DFT results

wurtzite AlN, Pt(Al), charge -1, spin 1, about Cs symmetry, nucleus: Al with 4 N at 1.85 to 1.90 Å, 3.1 Å from the atom with the most spin, mean of 2 alike by HSE06 (remark: the isotropic part lacks core polarization) -> ²⁷Al principal hyperfine constant A_ii (smallest in magnitude) -3.90 MHz, intermediate-magnitude principal value of the ²⁷Al hyperfine tensor -4.58 MHz, ²⁷Al principal hyperfine constant A_ii (largest in magnitude) -5.28 MHz